Simulation summary

TiSi2 in Fddd, P interstitial (P_{i}), most stable site, P takes a site of Si and pushes that atom out, P next to 4 Si and 4 Ti, host Si displaced off the lattice sites by DFT (r2SCAN) => d_min(P-Si) 2.22 angstrom, d_min(P-Ti) 2.41 angstrom, distance from P to the nearest ideal Si lattice site (vacant) 0.27 angstrom